{"compound": "Hf3Zn2", "space_group": "P4/mmm", "method": "WC", "N(E) within ~0.2 eV of EF [states/eV per atom]": 0.606}
{"compound": "Sr3Pd2Ge4", "system": "(110) surface slab, ≈8-Å-thick layer with the outermost Pd substituted by Ni, indices in the ordered crystal's lattice basis", "method": "r2SCAN", "electron work function [eV]": 3.30}
{"compound": "PdAsO4", "space_group": "I41md", "method": "HSE06", "N(E) within ~0.4 eV of EF [states/eV per atom]": 0.213}
{"compound": "Sc4PSe2S", "space_group": "P2/m", "method": "r2SCAN", "a-axis lattice constant [angstrom]": 6.536, "unit-cell parameter b [angstrom]": 3.771, "c-axis length [angstrom]": 6.640}
{"compound": "Y3C", "space_group": "Immm", "method": "r2SCAN", "mean atomic volume [Å³ per atom]": 25.9}
{"compound": "MgAgSn", "space_group": "I4/mmm", "system": "neutral B interstitial, 30-atom cell, μi = μi(pure element)", "method": "HSE06", "remark": "doubtful: it includes the strain energy of another functional's geometry", "defect formation enthalpy ΔHf [eV]": 2.60}
{"compound": "SnC", "space_group": "P3m1", "system": "neutral Sn interstitial, 30-atom cell, C-rich", "method": "PET-MAD-S 1.6 (machine-learned potential)", "defect formation enthalpy ΔHf [eV]": 6.03}
{"compound": "Cu2Cr3SbSe8", "space_group": "R-3m", "system": "neutral Se vacancy (next to 3 Cr and 1 Cu), 28-atom supercell", "method": "HSE06", "net magnetic moment of the simulation cell (spin only) [μ_B]": 18.13, "maximum atom-resolved spin moment [μ_B]": 3.327}
{"compound": "BaNiSi", "space_group": "P4/nmm", "method": "MACE-MPA-0 (machine-learned potential)", "Voigt–Reuss–Hill shear modulus [GPa]": 17.17, "E_VRH [GPa]": 42.89, "single-crystal elastic constant C11 [GPa]": 86.41, "single-crystal elastic constant C12 [GPa]": 2.05, "single-crystal elastic constant C13 [GPa]": 16.13, "single-crystal elastic constant C33 [GPa]": 32.72}
{"compound": "TaV5C4", "space_group": "C2/m", "system": "(100) surface, 12.3 Å film", "method": "PBEsol", "γ_surf [J/m^2]": 2.63}
{"compound": "LiBaSb", "space_group": "P63/mmc", "system": "neutral Ba vacancy, 24-atom cell, μi = μi(pure element)", "method": "r2SCAN", "remark": "doubtful: it includes the strain energy of another functional's geometry", "defect formation enthalpy ΔHf [eV]": 4.06}
{"compound": "Hf2CN4", "space_group": "P-3m1", "method": "HSE06", "mean atomic volume [Å³ per atom]": 12.3}
{"compound": "MnFeGe(1 0 0) slab", "space_group": "Pnma", "system": "12.8-Å-thick slab", "method": "HISS", "N(E) within ~0.2 eV of EF [states/eV per atom]": 0.268, "spin polarization near the Fermi level [%]": 7.04, "maximum atom-resolved spin moment [μ_B]": 4.106}
{"compound": "alpha-gallia", "space_group": "R-3c", "system": "O-site H, 1-in-24 replacement", "method": "HSE06", "substitution energy [eV]": 6.04}
{"compound": "Ba4SrAu(0 1 0) slab", "space_group": "P21/m", "system": "16.7-Å-thick slab", "method": "r2SCAN", "electron work function [eV]": 2.31}
{"compound": "ordered In0.75Ga0.25Se0.5S0.5", "space_group": "P3m1", "system": "In-site Sn (site 4 of 6), 1-in-18 replacement", "method": "rVV10", "calculated HOMO-LUMO energy gap ΔEHL [eV]": 0.000}
{"compound": "YPt2GaGe", "space_group": "P4/nmm", "method": "HISS", "calculated band-gap energy [eV]": 0.00}
{"compound": "Co3PtCu5", "space_group": "Fmm2", "method": "MACE-MPA-0 (machine-learned potential)", "transverse sound velocity vt of the polycrystalline aggregate [km/s]": 2.469, "Debye temperature from elastic constants [K]": 358.6}
{"compound": "ordered In0.4Ga0.6P0.4Sb0.6", "space_group": "Cm", "system": "In-site Mg (next to 2 P and 2 Sb), 1-in-6 replacement", "method": "MS0", "remark": "doubtful: it includes the strain energy of another functional's geometry", "substitution energy [eV]": -0.52}
{"compound": "BaSrSi", "space_group": "Pnma", "method": "r2SCAN", "calculated HOMO-LUMO energy gap ΔEHL [eV]": 0.165}
{"compound": "NbV2Ga2", "space_group": "C2/m", "system": "neutral vanadium vacancy, 30-atom supercell", "method": "PBEsol", "N(E) within ~0.4 eV of EF [states/eV per atom]": 0.727}
{"compound": "Ag9Cu", "space_group": "P4/m", "method": "BEEF-vdW", "N(E) within ~0.2 eV of EF [states/eV per atom]": 0.270}
{"compound": "CaNiAgGe", "space_group": "P4/nmm", "system": "Ge-site Ga, 1-in-8 replacement", "method": "r2SCAN", "substitution energy [eV]": 0.32}
{"compound": "ordered Ga0.75Al0.25P0.75As0.25", "space_group": "Pmm2", "system": "neutral Ga-on-As antisite (next to 4 Al), 32-atom supercell", "method": "DD-RSH-CAM", "remark": "doubtful: a hybrid seldom loses a moment, so this one has probably kept a false state from its start", "net magnetic moment of the simulation cell (spin only) [μ_B]": 0.000, "maximum atom-resolved spin moment [μ_B]": 0.000}